Simulation summary

formula & symmetry & system & method & remark & result \\
\hline
ion-pair production in the gas phase (e + Ni(CO)$_{2}$ → CO⁺ + Ni(CO)⁻ + e) & - & - & CCSD(T)//ωB97X-D3(BJ) & not checked against measurements & thermochemical threshold energy at 0 K 15.14 eV \\
interstitial H near the interface of ZrO2/SiO2 on Si(001) & - & 1.7 Å into the amorphous SiO2 from interface 1, the upper (001) face of Si against SiO2, bonded to 1 O at charge +1, bonded to 1 Si at charge -1 & HSE06 hybrid DFT & one site in one model; this method missed its lab check & isotropic H-1 hyperfine coupling of the atom with the most spin (charge state 0) 1454.5 MHz \\
sapphire (Al$_{2}$O$_{3}$) & - & Au$_{i}$, N↑ − N↓ equivalent to 0 μB at q = +1 and 1 μB at q = 0, higher-lying local minimum at q = +1 & HSE06 hybrid DFT & one charge is never the lowest (negative U); such values missed their lab check & relaxation energy (charge +1, from the geometry of charge 0) 1.34 eV; Huang Rhys factor (charge +1, from the geometry of charge 0) 40; effective phonon energy (charge +1, along the +1/0 configuration coordinate) 26 meV; relaxation energy (charge 0, from the geometry of charge +1) 1.42 eV; Huang Rhys factor (charge 0, from the geometry of charge +1) 40; effective phonon energy (charge 0, along the +1/0 configuration coordinate) 28 meV \\
gaseous IrMe(CO) & - & name: carbonyl(methyl)iridium & r²SCAN-D4//ωB97X-D3(BJ) & not checked against measurements; includes a large, rough spin-orbit shift & adiabatic electron affinity 2.06 eV \\
Ir(CH$_{2}$CHCH$_{2}$)$_{2}$(CH$_{2}$CHCH)/IrAl(110) with mixed Al/Ir termination & - & - & optB88-vdW//rev-vdW-DF2 & the same calculation in rev-vdW-DF2 missed its lab check & formation energy (against Ir(s), CH4(g) and H2(g)) 8.13 eV \\
aqueous equilibrium [Fe(C2O4)2(H2O)2]⁻ + C2O4²⁻ ⇌ [Fe(C2O4)3]³⁻ + 2 H2O & - & ligand, in any protonation state: oxalate & r²SCAN-D4/SMD//B3LYP-D4 with 12 explicit outer waters & the same calculation in ωB97M-V/SMD missed its lab check; the method's mean absolute error on like measurements is 1.9 log units & log10 of the binding constant at 25 °C 2.9 \\
splitting of a free PO$_{2}$Br molecule into neutral PO$_{2}$ and Br fragments & - & - & PBE0-D3(BJ)//ωB97X-D3(BJ) & not checked against measurements & bond dissociation energy at 0 K 2.86 eV \\
gaseous MoCl5 in the saturated vapor over solid Mo2Cl10 & - & molecular crystal, space group Pnma, 4 formula units per primitive cell & r²SCAN-D4//rev-vdW-DF2 & the same calculation in rev-vdW-DF2 missed its lab check on differences between like compounds; melting and decomposition are ignored; the crystal's vibrations may need more k-points; the crystal's electronic state is unsure & mole fraction (at the temperature where the vapor pressure is 1 Torr) 1 \\
amorphous Ga-Zn oxide (Ga:Zn = 2:1) & - & O atom (bonded to 1 Ga and 3 Zn; 3.19 Å from the defect) at an O vacancy holding one H (charge -1; as H on metal; the missing O was bonded to 2 Ga and 2 Zn; nearest metals Ga at 1.1 Å, Ga at 1.7 Å, Zn at 2.5 Å, Ga at 3.2 Å and Zn at 3.4 Å) & r2SCAN meta-GGA & such values missed their lab check; a learned potential made the glass; metals trap two of the electrons, and in HSE06 such forms are almost never as stable as charge +1; includes a lasting rearrangement of the glass & quadrupole coupling C_Q of ¹⁷O 3.74 MHz; field-gradient asymmetry η 0.82 \\
amorphous In-Ga-Zn oxide (In:Ga:Zn = 2:2:1) & - & O atom (bonded to 2 In and 1 Ga; 2.51 Å from the defect) at interstitial H (charge -1; as H on metal; nearest metals In at 1.9 Å, In at 2.0 Å, Ga at 2.8 Å, Ga at 3.0 Å and In at 3.3 Å) & HSE06 on r²SCAN geometries & such values missed their lab check; a learned potential made the glass; usually not the lowest form at this charge & quadrupole coupling C_Q of ¹⁷O 5.49 MHz \\
bare TiN (100) substrate & - & C atom (bonded to 3 H and C) of intact adsorbed butanal, adsorbed at an areal density of 0.86/nm² & PBEsol ΔSCF on r²SCAN+rVV10 geometries & its lab check passed, but had no case like this; the hole is probably overscreened in this small cell; a charge-transfer final state, so the main line may lie higher & core-level C 1s binding energy (from the Fermi level, calibrated to one measured line) 285.91 eV \\
gas-phase reaction IrHF5 → IrF4 + HF & - & - & transition-state theory on PBE0-D3(BJ) & not checked against measurements; a lower saddle may have been missed & log10 of the high-pressure rate constant in s⁻¹ (200 °C) 5.2; log10 of the high-pressure rate constant in s⁻¹ (300 °C) 6.7; log10 of the high-pressure rate constant in s⁻¹ (400 °C) 7.8 \\
titanium silicide Ti$_{5}$Si$_{3}$ & P6$_{3}$/mcm & Ni diffusing by the vacancy mechanism, substitutional on the Ti site, paired with V_Ti & r2SCAN meta-GGA & this method missed its lab check; a lower electronic state may exist & activation energy of diffusion at a fixed vacancy concentration 2.43 eV \\
InGaZnO$_{4}$ (amorphous, quench rate = 3 K/ps) & - & O atom (bonded to 1 In and 2 Ga; 3.53 Å from the defect) at interstitial H (charge +1; as a hydroxyl; nearest metals Zn at 2.4 Å, In at 2.6 Å, In at 2.7 Å, Zn at 2.9 Å and Zn at 3.0 Å) & LAK on r²SCAN geometries & such values missed their lab check; a learned potential made the glass & quadrupole coupling C_Q of ¹⁷O 4.03 MHz \\
4H-SiC & P63mc & B on C's site next to F on C's site, 4H polytype, charge +1, spin 1/2, on the quasi-cubic site of C and the quasi-cubic site of C, about C1 symmetry, nucleus: F with 2 Si at 1.84 to 1.86 Å, part of the defect, 2.54 Å from the atom with the most spin & HSE06 hybrid DFT & this charge is never the stable one & net spin on the atom (in its Voronoi cell) 0.115 electrons; net s spin on the atom (in its PAW sphere) 0.015 electrons; net p spin on the atom (in its PAW sphere) 0.021 electrons \\
bare (110) face of tungsten & - & reaction Hf(NEtMe)4 → Hf(NEtMe)3* + NEtMe* (Hf(NEtMe)4 = tetrakis(ethylmethylamido)hafnium) at a full inhibitor layer of butanal (bound by butanal → C4H7O* + ½ H2; 4.0 per nm²), less one molecule per cell,, 1.48 nm² surface unit cell, gas-phase pressure of 10 Pa & transition-state theory on r²SCAN+rVV10 & not checked against measurements; from a constrained structure, not a true saddle; with estimated vibrations & log10 of the prefactor of the reaction from the adsorbed state in s⁻¹ (250 °C) 9.6; log10 of the rate constant of the reaction from the adsorbed state in s⁻¹ (250 °C) -22.5 \\